vacuum-separated ZrO₂ (112) slab containing 8 cation planes and constructed from the tetragonal structure (space group P42/nmc), HF adsorbed on both surfaces at 1 per 37 Å² each, indexed to lattice parameters 3.6, 3.6 and 5.2 Å by one-shot HSE06 on r2SCAN+rVV10 orbitals and geometries (remark: not checked against measurements; it may have no barrier to the lower form; sensitive to the arrangement of H; only metastable; the k-mesh can miss a band edge) => mean electron affinity χ of the two faces, referenced to the bulk conduction band minimum 3.57 eV
slab model of the orthorhombic Pca21 HfO₂ (101) surface (free-standing, 8 cation layers), polar c axis, 36 Å² surface cell with 2 H₂O adsorbed per face and 1 H⁺ moved from the P+ face to the P− face by one-shot HSE06 on r2SCAN+rVV10 orbitals and geometries (remark: not checked against measurements; sensitive to the arrangement of H; the k-mesh can miss a band edge) => electron affinity from the bulk CBM at the positive polar surface 1.54 eV, E_ea relative to the bulk conduction-band edge (negatively polarised face) 0.08 eV
a free-standing (111) film of 2 cation layers cut from polar orthorhombic (Pca21) Hf0.5Zr0.5O2, polar axis c, Hf and Zr in alternate planes, with 1 × (OH⁻ added on the positive face and H⁺ added on the negative face) per 45 Å² cell by r2SCAN+rVV10 (remark: not checked against measurements; sensitive to the arrangement of H; the k-mesh can miss a band edge) => electron affinity from the bulk CBM at the positive polar surface 2.42 eV, E_ea relative to the bulk conduction-band edge (negatively polarised face) 2.02 eV
self-standing TiO₂(001) film of 10 cationic layers derived from the bulk brookite structure, hkl relative to a 9.2 Å × 5.4 Å × 5.1 Å cell, unpassivated by one-shot HSE06 on r2SCAN+rVV10 orbitals and geometries (remark: not checked against measurements; one-shot gaps come out too wide in this compound; the k-mesh can miss a band edge) => electron affinity averaged over both surfaces 3.92 eV, calculated band gap E_g (counting any surface states) 4.3 eV
free-standing α-PbO₂-type (Pbcn) SnO₂(001) slab with 5 cation layers, hkl relative to a 4.7 Å × 5.7 Å × 5.2 Å cell, unpassivated by one-shot HSE06 on r2SCAN+rVV10 orbitals and geometries (remark: not checked against measurements; a one-shot gap may be too wide; the k-mesh can miss a band edge) => electron affinity averaged over both surfaces 6.13 eV, calculated band gap E_g (counting any surface states) 2.2 eV